Computed values

At the r2SCAN level, tetragonal BeCdSi$_{2}$P$_{4}$ (I$\bar{4}$) shows a bulk modulus B of 90 GPa. At the r2SCAN level, CdIn2SiAs4 (I-4) shows a bulk modulus B of 62 GPa.